r²SCAN+rVV10 with HSE06 band edges gives a phosphorus-on-silicon substitution (P_Si) in SSeSi in P21/c, no. 14 a FWHM at 300 K of the luminescence from hole capture by a centre of charge 0 of 0.52 eV. r²SCAN+rVV10 with HSE06 band edges gives a cobalt-on-aluminum substitution (Co_Al) in AlSb3Sr3 in Cmce, no. 64 a PL band width W(300 K) for electron capture by the 0 state of 0.23 eV.